Task: estimate the PBEsol ΔSCF on r2SCAN+rVV10 geometries result for a surface Ga atom (bonded to 4 O, and to N of the adsorbate; 1.9 Å below the adsorbate-free surface's top heavy atom) beside the adsorbed product of the step O-Sn(NMe2)3* + H2O → O-Sn(NMe2)2(OH)* + HNMe2 (earlier: Sn(NMe2)4 binds at O-H and loses NMe2 as HNMe2) on hydroxylated β-Ga2O3(010), with 5.8 terminal OH and 5.8 bridging OH per nm² (coverage 0.73 per nm²) (remark: its lab check passed, but had no case like this; its calibration, in a metal, may not carry over; the product may have lower forms).
Answer: BE(Ga 2p3/2) relative to E$_{vac}$ of the surface prior to adsorption (single-line experimental calibration) 1122.29 eV

Task: estimate the HSE06 ΔSCF on r2SCAN+rVV10 geometries result for a surface Ga atom (bonded to 3 N, and to N of the adsorbate; 0.1 Å below the adsorbate-free surface's top heavy atom) beside reacted NF3 (split into N2 (with N from the slab, on Ga) and 3 × F (on Ga)) on bare GaN(10-10) (coverage 1.01 per nm²) (remark: its lab check passed, but had no case like this; its calibration, in a metal, may not carry over; other products may be lower).
Answer: BE(Ga 2p3/2) relative to E$_{vac}$ of the surface prior to adsorption (single-line experimental calibration) 1122.78 eV